{"compound": "Li2GeS3", "space_group": "Cc", "system": "+2.25% shear strain between [001] and [010]", "method": "PBE+D3(BJ)", "remark": "doubtful", "m_e* [m_e]": 0.63}
{"compound": "CaMgAsBr", "space_group": "Pmm2, No. 25", "system": "at 1 gigapascals", "method": "PBE", "m_e* [m_e]": 0.20}
{"compound": "In2GaAlN4", "space_group": "R3m, No. 160", "method": "LDA", "m_e* [m_e]": 0.10}
{"compound": "RbO4Cl", "space_group": "F-43m, No. 216", "system": "+2.4% biaxial strain parallel to (001)", "method": "mBJ", "m_e* [m_e]": 1.09}
{"compound": "GeSi2N4", "space_group": "Pm", "system": "-1% biaxial strain in the (001) plane", "method": "vdW-DF-cx", "m_e* [m_e]": 0.47}
{"compound": "Al2InGaO6", "space_group": "P-3m1, No. 164", "method": "vdW-DF-C09", "m_e* [m_e]": 0.28}
{"compound": "Cs3SbAsCl9", "space_group": "P3m1, No. 156", "method": "PBE", "m_e* [m_e]": 0.72}
{"compound": "RbAgO", "space_group": "I4/mmm, No. 139", "system": "-1.5% (001) biaxial strain, out-of-plane dimension fixed", "method": "PBE", "m_e* [m_e]": 0.55}
{"compound": "Li2Be2GeS", "space_group": "P4mm", "method": "LDA", "remark": "doubtful", "m_e* [m_e]": 0.52}
{"compound": "W4SeS7", "space_group": "Cm, No. 8", "method": "PBE", "remark": "doubtful", "m_e* [m_e]": 0.50}
{"compound": "vacancy-ordered double perovskite Rb2SnCl6", "method": "r2SCAN", "m_e* [m_e]": 0.53}
{"compound": "ZrSiN2O", "space_group": "Cc, No. 9", "method": "revPBE", "m_e* [m_e]": 2.15}